## HfAg (P4/nmm)
DFT-r2SCAN results
density of states within about 0.4 eV of the Fermi level: 0.484 states/eV per atom
highest zone-centre vibration of the computed cell: 163.4 cm⁻¹

## δ-YH2
DFT (LDA) results
density of states within about 0.4 eV of the Fermi level: 0.225 states/eV per atom

## FeNi3 (P4/mmm), keeping the FePt3 lattice
DFT-r2SCAN results
remark: doubtful
density of states within about 0.4 eV of the Fermi level: 1.124 states/eV per atom
spin polarisation near the Fermi level: -27.42 %
highest zone-centre vibration of the computed cell: 153.3 cm⁻¹
largest spin moment on one atom: 3.667 μB
observed: unstrained Fe0.25Ni0.75 (Pm-3m): ordered moment = 3.1 μB (single crystal, for Fe, 300 K, atomically ordered, neutron scattering)

## Ba3MgZn2Cu6 (C2/m)
HSEsol results
remark: doubtful
density of states within about 0.4 eV of the Fermi level: 0.432 states/eV per atom

## Ta2ZrC3 (P4/nmm)
r²SCAN+SOC results
density of states within about 0.4 eV of the Fermi level: 0.269 states/eV per atom

## NbReMo2Se8 (Pmm2), (010) biaxial strain, ε = -1.5%
rev-vdW-DF2 results
density of states within about 0.4 eV of the Fermi level: 0.456 states/eV per atom

## NbIr2 (I41/amd)
DFT-HSE06 results
density of states within about 0.4 eV of the Fermi level: 0.960 states/eV per atom

## Mg2NbO3 (C2/m), on the lattice of Mg2VO3
DFT-PBEsol results
density of states within about 0.4 eV of the Fermi level: 0.161 states/eV per atom
highest zone-centre vibration of the computed cell: 693.0 cm⁻¹